We ran PBEsol on HSE06 geometries on the vacancy-H pair (Vac_Mg–H_i) in MgO (charge 0, spin 1/2, about C4v symmetry, nucleus: Mg with 6 O at 2.04 to 2.15 Å, 2.14 Å from the atom with the most spin, mean of 4 alike) (remark: HSE06, which gave the structure, may spread the hole too far) and found that its quadrupole coupling eQVzz/h of ²⁵Mg is 1.10 MHz and its net spin on the atom (in its Voronoi cell) is -0.003 electrons.